Calculated properties

crystal & symmetry & system & theory & mean isomer shift against Ir metal [mm/s] \\
\hline
HfIr2 & C2/m & 193Ir Mössbauer effect & r2SCAN & 0.56 \\
Ba2Ir4Si5 & Cmcm & 193Ir Mössbauer effect & r2SCAN & 0.21 \\
Mg2Ir5B2As & P4/mbm & 193Ir Mössbauer effect & r2SCAN & -0.60 \\
Ca2Ir3CuGe4 & P-4m2 & 193Ir Mössbauer spectrum & r2SCAN & 0.69 \\
BaIr12B6 & R-3m & 193Ir Mössbauer effect & r2SCAN & -0.36 \\
Ta5Ir4Au & P4/mmm & 193Ir Mössbauer effect & r2SCAN & 0.91 \\
Ca2Ir4PtB4 & Fmmm & 193Ir Mössbauer effect & r2SCAN & 0.19 \\